Simulation summary

| Formula | Symmetry | Case | Method | Remark | Result |
|---|---|---|---|---|---|
| La6MoO12 | R-3 | C incorporated on the O sublattice, 18f site at (0.04, 0.18, 0.89) | hybrid DFT (HSE06) | - | (+4/+3) thermodynamic transition level above the valence band edge 1.10 eV; (+4/+3) thermodynamic transition level below the conduction band edge 2.62 eV; (+3/+2) thermodynamic transition level above the valence band edge 1.50 eV; (+3/+2) thermodynamic transition level below the conduction band edge 2.22 eV |
| Na3As | P63/mmc | Se incorporated on the As sublattice, in the growth regime where the defect forms most readily | r²SCAN with HSE06 band edges | further charges may be stable | E_form at the VBM (q = +1) -0.74 eV; E_form at the VBM (q = 0) -0.01 eV |
| MoSeS | P-6m2 | Nb incorporated on the Mo sublattice, Wyckoff 1a (0, 0, 0), at the chemical potential limit that most favors the defect | r²SCAN+rVV10 with HSE06 band edges | further charges may be stable | E_form at the VBM (q = 0) 0.06 eV; E_form at the VBM (q = -1) 0.14 eV |
| PtTe2 | P-3m1 | Cu at infinite dilution | r²SCAN+rVV10 | it replaces Pt | dissolution energy at saturation 0.06 eV; change in volume on solute incorporation -1.8 Å³ per solute atom |
| Ni2.167Zn0.833V2O8 | Cmce | disordered solid solution | r²SCAN+U | - | mixing enthalpy ΔH_mix 0.4 meV/atom; regular-solution interaction parameter 0.008 eV per shared site; crystal density 4.87 g/cc; excess volume relative to Vegard's law 0.0 % |
| Sr8PtSi2O14 | C2 | O vacancy, Wyckoff 4c, x = 0.04, y = 0.5, z = 0.76, in the chemical potential limit that most favors the defect | r²SCAN with HSE06 band edges | further charges may be stable | ΔH_f (E_F = E_VBM + E_g/2) 1.49 eV |
| Bi2P4O13 | C2/c | O vacancy, 8f site at (0.11, 0.49, 0.39) | hybrid DFT (HSE06) | - | (+2/0) thermodynamic transition level above the valence band edge 3.10 eV; (+2/0) thermodynamic transition level below the conduction band edge 3.23 eV; acceptor ionization energy (0/-1) 4.88 eV; (0/-1) thermodynamic transition level below the conduction band edge 1.45 eV; (-1/-2) thermodynamic transition level above the valence band edge 6.09 eV; (-1/-2) thermodynamic transition level below the conduction band edge 0.25 eV |
| AgCoTe4 | C2/m | (001)-oriented surface, Ag termination above Te and, on the other side, Te termination above Te and Co | r²SCAN+rVV10 | - | averaged surface energy E_surf 0.68 J m-2; average tensile surface stress (τ_11 + τ_22)/2 0.3 N/m |
| CaMg2Ni9 | R-3m | (0001)-oriented surface, half a layer of Ni termination above Mg | DFT (r2SCAN) | - | sphere-integrated magnetic moment of the topmost nickel atoms 0.63 μB |
| Si2N2O | - | V migration by the interstitial mechanism, orthorhombic, charge +2, unpaired electrons: 3 | RPA+ on HSE06's orbitals | this method missed its lab check | migration barrier along [0 0 1] 0.76 eV |
| tetragonal Fe2B | I4/mcm | (101)-oriented surface, Fe termination above B | DFT (r2SCAN) | - | outward displacement of the outermost Fe atoms relative to the slab centre -0.05 Å |
| β-Ga2O3 | - | O vacancy neighboring S incorporated on the O sublattice | PBE0 | S_O–v_O(+6) may not be converged; the host may rearrange around S_O–v_O(+6) | (+6/+4) thermodynamic transition level above the valence band edge 0.80 eV |